First-principles data

We ran r2SCAN+rVV10 on the (110) surface of Zr2Ni2In [Cmmm] (11.3 Å film) and found that its density of states N(E) averaged over approximately EF ± 0.2 eV is 0.760 states/eV per atom.

We ran GGA-PBEsol on the (010) surface of Sc7Co2S2 [Imm2] (13.5 Å film) and found that its density of states N(E) averaged over approximately EF ± 0.2 eV is 0.970 states/eV per atom.

When the (11-20) surface plane of trigonal LaYCu2Si2 [P-3m1, No. 164] (4.1 Å thick film) is calculated with GGA-PBEsol (remark: doubtful: the cells may differ in a second way, such as a distortion that only some of them made, so their differences needn't come from the stated change), the density of states N(E) averaged over approximately EF ± 0.2 eV is 0.579 states/eV per atom.

When the (100) surface of PdIn2 [I4/mcm] (6.5 Å film) is calculated with r2SCAN meta-GGA (remark: doubtful), the density of states N(E) averaged over approximately EF ± 0.2 eV is 0.476 states/eV per atom.